Calculated properties

crystal & space group & functional & remark & magnetization M [μB/atom] \\
\hline
Pt₆TiZn & P4/mmm & r2SCAN meta-GGA & - & 0.00 \\
Ca₅Ge₂Pt₂ & Cmce & r2SCAN meta-GGA & - & 0.00 \\
Cu₂GaSr₂ & Immm & r2SCAN meta-GGA & - & 0.00 \\
Mg₆MnO₈ & Cmcm & HSE06 hybrid DFT & - & 0.00 \\
AgBaNaO₄Si & I-4 & r2SCAN meta-GGA & - & 0.00 \\
LiUO3 & R3c & r2SCAN meta-GGA & - & 0.00 \\
CoGaPt₂ & P2/m & r2SCAN meta-GGA & the magnetic order is undecided & 0.56 \\
ThSiS4 & I41/acd & r2SCAN meta-GGA & - & 0.00 \\